Simulation summary

[DFT-r2SCAN] Sc2Zn15In2 [No. 166]: Fermi-level density of states = 0.23 per eV per atom
[DFT-r2SCAN] La2Pt3Ga6 [No. 189]: Fermi-level density of states = 0.47 per eV per atom